Calculated properties

[TASK] N dangling bond (backed by two Si) near the interface of Si3N4 on GaN(1-100), 3.4 Å into the amorphous Si3N4 from interface 2 (remark: one site in one model; shallow levels aren't counted): stable charge with the Fermi level at the VBM of GaN = 1 e, stable charge with the Fermi level at the CBM of GaN = -1 e
[HSE06 hybrid DFT] Se at the site of a nitrogen dangling bond with three Ga neighbours, near the interface of SiO2 grown on the polar faces of GaN, 1.1 Å into the GaN from interface 2, the N face, (000-1), of GaN against SiO2 (remark: one site in one model; shallow levels aren't counted; its depth differs with its charge): stable charge with the Fermi level at the VBM of GaN = 2 e, stable charge with the Fermi level at the CBM of GaN = 0.00 e
[TASK] O_i near the Al2O3/GaN(0001) interface, 5.4 Å into the GaN from interface 2, the N face, (000-1), of GaN against Al2O3, bonded to 4 Ga at charge +2, bonded to 2 Ga + 1 N at charge 0 (remark: one site in one model; shallow levels aren't counted; includes a wider rearrangement of the stack; the defect moves or rebonds away from this site): stable charge with the Fermi level at the VBM of GaN = 2 e, stable charge with the Fermi level at the CBM of GaN = 0.00 e
[HISS] H_i near the HfO2/GaN(0001) interface, 0.1 Å into the GaN from interface 2, the N face, (000-1), of GaN against HfO2, bonded to 1 N at charge +1, bonded to 3 Hf at charge -1 (remark: one site in one model; shallow levels aren't counted; includes a wider rearrangement of the stack): stable charge with the Fermi level at the VBM of GaN = 1 e, stable charge with the Fermi level at the CBM of GaN = -1 e